Simulation summary

HSE06 predicts that Sc on Hf's site next to Ta on Hf's site in HfZrO4 (Pc) (polar orthorhombic phase, Hf and Zr in alternate (001) planes, charge +1, spin 1/2, about C1 symmetry, nucleus: Ta with 7 O at 1.92 to 2.24 Å, part of the defect, 4.35 Å from the atom with the most spin) (remark: transition-metal guests' couplings missed their lab check; the PAW potential made test molecules' isotropic parts too large; the isotropic part lacks core polarization; in a test radical the isotropic part was over 25% off the all-electron value) has a ¹⁸¹Ta isotropic hyperfine constant a of 1.26 MHz.
DD-PBE0 on HSE06 geometries gives a C-on-O substitution paired with a Ta-on-Hf substitution in baddeleyite-type HfO2 (charge +2, spin 1/2, on the O site with 3 Hf at a mean 2.08 Å, about C1 symmetry, nucleus: Ta with 6 O at 1.98 to 2.19 Å and 1 C at 2.05 Å, part of the defect, 2.05 Å from the atom with the most spin) (remark: transition-metal guests' couplings missed their lab check; much of the isotropic part may be the PAW potential's error; the PAW potential made test molecules' isotropic parts too large; the orbital term is left out, and may be large; the isotropic part lacks core polarization) a ¹⁸¹Ta isotropic hyperfine constant a of -11.2 MHz.